{"compound": "clean (10-10) surface of wurtzite ZnO", "system": "surface Zn atom (bonded to 3 O, and to F of the adsorbate; 0.1 Å above the adsorbate-free surface's top heavy atom; Zn-O 1.93 to 2.06 Å, Zn-adsorbate F 1.86 Å; one of 2 alike) beside reacted NF3 (split into FN (on O) and 2 × F (on Zn)), adsorbed at an areal density of 0.75/nm²", "method": "r2SCAN on r2SCAN+rVV10 geometries", "remark": "other products may be lower", "ground-state QTAIM charge of Zn [e]": 1.34, "q_Bader(Zn) with the core hole (hole charge included) [e]": 1.93}